gold [Fm-3m], free-standing 0.56 nm diameter [111] nanowire, 10 atoms per repeat, 300 K, current along the wire | r²SCAN (remark: not checked against measurements; partly reconstructed from the ideal cut) | ballistic conductance G_b 3.00 G₀ | area-normalized ballistic conductance 0.945 ×10¹⁵ S/m² | (G_bal/A)/(G_bal/A)_bulk 1.12 | bulk-normalized conductivity (CRTA, same τ as bulk) 0.985